Calculations on the Ti_Mo-O_S complex in 2H-molybdenum disulphide (2H phase, experimental lattice parameters, -1 charge state, Cs symmetry) with DFT-r2SCAN yield an O–Ti bond length at the defect of 1.998 angstrom and a total magnetic moment (spin contribution) of 1 μB.